Simulation summary

amorphous hafnium aluminum magnesium oxynitride (Al/(Hf+Al+Mg) = 0.1, Mg/(Hf+Al+Mg) = 0.08, N/(N+O) = 0.4) was studied in r2SCAN+rVV10 (remark: a learned potential made the glass), where its density (d) equals 8.948 g/cc, its E-modulus equals 162 GPa, its average cation coordination number equals 5.67, its average nearest-neighbor bond length equals 2.104 Å and its ΔEf equals -2.80 eV per atom.